First-principles data

With LDA, we obtain for Sn3SiGe4 (space group Cm) an electronic density of states near the Fermi level (within about 0.2 eV) of 0.108 states/eV per atom.

With LDA, we obtain for ZrCuPb2 (space group #129) (biaxially strained by +2.4% in the (001) plane) an electronic density of states near the Fermi level (within about 0.2 eV) of 0.516 states/eV per atom.

Calculations on CoNiGe2 (space group #26) (uniaxially strained by +1% along [010]) with AM05 yield an electronic density of states near the Fermi level (within about 0.2 eV) of 0.340 states/eV per atom.

With r2SCAN, we obtain for Ta2NbMo2C5 (space group #139) an electronic density of states near the Fermi level (within about 0.2 eV) of 0.385 states/eV per atom.

With PBEsol+U, we obtain for BaFe2P2I2 (space group #71) (remark: doubtful: the cells may differ in a second way, such as a distortion that only some of them made, so their differences needn't come from the stated change) an electronic density of states near the Fermi level (within about 0.2 eV) of 0.483 states/eV per atom, a spin polarization near E_F of 32.84 % and a largest atomic spin magnetic moment of 2.658 μ_B.

With AM05, we obtain for Ni an electronic density of states near the Fermi level (within about 0.2 eV) of 1.625 states/eV per atom, an average electron speed at the Fermi level of 2.951 10⁵ m/s, a spin polarization near E_F of -79.33 % and a largest atomic spin magnetic moment of 0.680 μ_B. In the lab, it shows an ordered moment of 0.6 μB (fcc, for Ni, 0 K, neutron diffraction).

Calculations on Cr2CN (space group #187) (uniaxially strained by -3% along [0001]) with RPBE yield an electronic density of states near the Fermi level (within about 0.2 eV) of 0.475 states/eV per atom.

Calculations on 3R-CaSi2 (biaxially strained by -1.2% in the (0001) plane) with PBE yield an electronic density of states near the Fermi level (within about 0.2 eV) of 0.224 states/eV per atom, an average electron speed at the Fermi level of 4.072 10⁵ m/s, a strain energy of 3.233 meV atom⁻¹ and a mean in-plane stress (negative in compression) of -1.981 GPa.

Calculations on LiPd2Sn (space group Fm-3m) with rev-vdW-DF2 yield an electronic density of states near the Fermi level (within about 0.2 eV) of 0.400 states/eV per atom, an average electron speed at the Fermi level of 8.678 10⁵ m/s, a Hill-averaged shear modulus G_H of 23.15 GPa, a VRH Young's modulus of 65.12 GPa, an elastic stiffness constant C11 of 122.2 GPa and an elastic stiffness constant C12 of 112.8 GPa.

Calculations on CoPtNi2Si4 (space group #6) with r2SCAN yield an electronic density of states near the Fermi level (within about 0.2 eV) of 0.263 states/eV per atom.

With WC, we obtain for a nanosheet of NbTe2 an electronic density of states near the Fermi level (within about 0.2 eV) of 1.028 states/eV per atom.

With r2SCAN, we obtain for Nb an electronic density of states near the Fermi level (within about 0.2 eV) of 1.439 states/eV per atom, an average electron speed at the Fermi level of 5.872 10⁵ m/s, a Hill-averaged shear modulus G_H of 22.69 GPa, a VRH Young's modulus of 65.24 GPa, an elastic stiffness constant C11 of 247.3 GPa and an elastic stiffness constant C12 of 138.2 GPa. Measurements on Nb (Im-3m) find a shear modulus of 38 GPa (annealed), a Young's modulus of 103 GPa (bcc, 298 K), a C11 of 246.2 GPa (bcc, 298 K) and a C12 of 135 GPa (bcc).

Calculations on YPt2Ga2 (space group #139) (biaxially strained by -1.5% in the (110) plane) with RPBE yield an electronic density of states near the Fermi level (within about 0.2 eV) of 0.523 states/eV per atom.

With PBE, we obtain for LiHgSn (space group #194) an electronic density of states near the Fermi level (within about 0.2 eV) of 0.487 states/eV per atom.

With PBE, we obtain for TiSi2 (space group Immm) an electronic density of states near the Fermi level (within about 0.2 eV) of 0.476 states/eV per atom and an average electron speed at the Fermi level of 5.873 10⁵ m/s.

Calculations on CoPt2NiAl4 (space group #38) (biaxially strained by +4.5% in the (001) plane) with LDA (VWN) yield an electronic density of states near the Fermi level (within about 0.2 eV) of 0.574 states/eV per atom.

Calculations on TaRuO4 (space group #65) with PBEsol yield an electronic density of states near the Fermi level (within about 0.2 eV) of 0.648 states/eV per atom, a spin polarization near E_F of -23.38 % and a largest atomic spin magnetic moment of 0.301 μ_B.

With r2SCAN, we obtain for TiAl3 (space group #139) (same cell size and shape as ZrAl3) an electronic density of states near the Fermi level (within about 0.2 eV) of 0.341 states/eV per atom.

Calculations on AlMoN2 (space group #164) (pressurized to 6 GPa) with r2SCAN yield an electronic density of states near the Fermi level (within about 0.2 eV) of 0.263 states/eV per atom and an average electron speed at the Fermi level of 6.868 10⁵ m/s.

With AM05, we obtain for TcN (space group P63/mmc) an electronic density of states near the Fermi level (within about 0.2 eV) of 0.650 states/eV per atom and an average electron speed at the Fermi level of 5.484 10⁵ m/s.

Calculations on MoPdGe (space group #129) with LDA yield an electronic density of states near the Fermi level (within about 0.2 eV) of 0.645 states/eV per atom.

Calculations on Fe2CoNi (space group #123) (biaxially strained by -1.5% in the (001) plane) with PBE yield an electronic density of states near the Fermi level (within about 0.2 eV) of 1.243 states/eV per atom, an average electron speed at the Fermi level of 2.381 10⁵ m/s, a spin polarization near E_F of -74.72 %, a largest atomic spin magnetic moment of 2.762 μ_B, a strain energy of 1.015 meV atom⁻¹ and a mean in-plane stress (negative in compression) of -1.114 GPa.

With PBE+D3(BJ), we obtain for NbMoS4 (space group P-6m2) (-0.5% uniaxial strain along [1-100]) an electronic density of states near the Fermi level (within about 0.2 eV) of 0.427 states/eV per atom.

With PBE, we obtain for CsCl-type LiAu (space group Pm-3m) (+2% biaxial strain in the (111) plane) an electronic density of states near the Fermi level (within about 0.2 eV) of 0.235 states/eV per atom and an average electron speed at the Fermi level of 11.15 10⁵ m/s.